Simulation summary

Q: What does r2SCAN+rVV10 give for a surface Ru atom (bonded to 9 Ru, and to C of the adsorbate; 1.1 Å below the adsorbate-free surface's top heavy atom) beside intact adsorbed CpH on 0.25 ML O(hcp)/Ru(0001)-(2×2) (θ = 0.99 nm⁻²) (remark: a bond of the surface opens)?
A: The d_min(Ru–Ru) is 2.59 angstrom, the maximum bond distance r_max(Ru–Ru) is 2.76 angstrom and the Ru–C bond length to the adsorbate is 2.18 angstrom.